First-principles data

Task: estimate the r²SCAN result for the (121) surface plane of aluminum monoxycarbide (Al2CO) in Pna21.
Answer: surface energy 1.97 J/m²